Simulation summary

| formula | space group | case | theory | volume [Å³ per atom] |
|---|---|---|---|---|
| Ga7Sb3As4 | #160 | - | DFT (PBEsol) | 25 |
| MoSn3S6Se2 | #12 | at a pressure of 2 GPa | MACE-MPA-0 (machine-learned potential) | 23 |
| ordered Cd0.75Mg0.25Se | #160 | - | HSE06 hybrid DFT | 28 |
| NdS3 | #63 | at a pressure of 1 GPa | rev-vdW-DF2 | 20 |
| WMn2InB4 | Pmmm | - | DFT (PBEsol) | 10 |
| CoIrF6 | #148 | - | PET-OMat-S (machine-learned potential) | 13 |
| Ga6PAs5 | #146 | - | GFN1-xTB (tight binding) | 24 |
| Ca4Au4Si3Ge | R3 | - | MACE-MPA-0 (machine-learned potential) | 23 |